Compound & Case & Method & Remark & Result \\
\hline
InGaZnO4 in the amorphous state & Zn atom (bonded to 4 O; 2.83 Å from the defect) at interstitial H (charge -1; as a hydroxyl; nearest metals Ga at 2.5 Å, In at 2.6 Å, Zn at 2.8 Å, Zn at 2.9 Å and In at 3.1 Å) & r2SCAN & such values missed their lab check; a learned potential made the glass; it may ionize in a larger cell; metals trap two of the electrons, and in HSE06 such forms are almost never as stable as charge +1 & ⁶⁷Zn NQCC (C_Q) 18.6 MHz; quadrupolar asymmetry parameter ηQ 0.42 \\
hydroxylated α-quartz SiO2(0001) with 9.7 geminal silanols per nm², after adsorption of 0.7 HCl per nm² & reaction HCl(g) → HCl(surface, split or whole), 1.44 nm² cell & (RPA+rSE)@PBEsol//r²SCAN+rVV10 & not checked against measurements & average reaction energy from zero to this coverage -0.20 eV \\